Within PET-OMAD-S (machine-learned potential), TaV4Mo (space group F-43m) is found to have a formation energy of -0.06 eV per atom.
Within WC, orthorhombic Co<sub>3</sub>Ru<sub>2</sub>PtSi<sub>3</sub> (space group #38) (remark: doubtful: it includes the strain energy of another functional's geometry) is found to have a formation energy of -0.27 eV per atom.
Within MACE-MPA-0 (machine-learned potential), tetragonal Co<sub>3</sub>Ni<sub>3</sub>Cd<sub>2</sub>C<sub>2</sub> (space group #99) is found to have a formation energy of 0.09 eV per atom.
HfNb3Si4 (space group Pm) was studied in GGA-PBEsol (remark: doubtful: it includes the strain energy of another functional's geometry), where its formation energy equals -0.69 eV per atom.